DFT results

| crystal | space group | case | functional | E_form [eV] |
|---|---|---|---|---|
| As4BGaIn2 | #25 | neutral Ga-on-B antisite (Ga(B)), 32-atom supercell, elemental reference states | DFT-r2SCAN | -2.00 |